Compound	Space group	Case	Theory	Remark	Result	experiment
Ta2Mn3Co(02-21) slab	R-3m, rhombohedral	-	DFT (r2SCAN)	-	surface energy 2.65 J/m2	-
Fe3O5	C2/c, monoclinic	-	r²SCAN+U	-	net moment 0.50 μB/atom	-
Ti2RuSi	Cm, monoclinic	-	DFT (r2SCAN)	-	density 6.36 g/cm³; energy above competing phases 57 meV/atom; cohesive energy 5.88 eV/atom; states at Fermi level 0.38 per eV per atom	-
CsRb2TlAt4	R-3m, rhombohedral	-	r²SCAN+rVV10	-	density 5.40 g/cm³; energy above competing phases 23 meV/atom	-
LiCo2Rh	C2/m, monoclinic	-	DFT (r2SCAN)	-	volume 12.0 Å³/atom	-
CuCd4O5	I4/m	start: HSE06	spin-polarised G0W0@HSE06 (with r²SCAN+U's spin-orbit coupling added)	-	band gap by G0W0 from HSE06 with spin-orbit coupling 1.28 eV; splitting of the conduction edge between the spins by G0W0 from HSE06 with spin-orbit coupling 0.00 eV; margin from the conduction edge up to the lowest empty d level by G0W0 from HSE06 with spin-orbit coupling 2.09 eV	-
Fe8O9(OH)6	C2, monoclinic	couplings: orders-hse06, transition: Néel, kelvin: 300	UppASD on a fit to orders in HSE06	-	frequency of the highest magnons at 300 K 22.6 THz; width of the highest magnons' line at 300 K 1.7 THz; Néel temperature that the spin dynamics takes 746 K	-
TiO2	Pnma	(011) surface	DFT (r2SCAN)	-	surface energy 0.52 J/m2	TiO2 (rutile, P42/mnm): mean surface energy = 2.2 J/m² (anhydrous surface)
Y2ThFeC3(001) slab	P4/mmm, tetragonal	-	DFT (r2SCAN)	-	surface energy 1.01 J/m2	-
Mn4ZnGa3	C2, monoclinic	-	DFT (r2SCAN)	the magnetic order is undecided	largest atomic moment 3.56 μB; magnetisation 0.00 T; size of the spin polarisation at Fermi level 0.00 %; lead of parallel spins over the best other order -100 meV per magnetic atom	-
CoOF	Pmn21	-	DFT (r2SCAN)	-	volume 10.3 Å³/atom	-
CrNi2Ga2	P-3m1, trigonal	-	DFT (r2SCAN)	-	net moment 0.00 μB/atom	-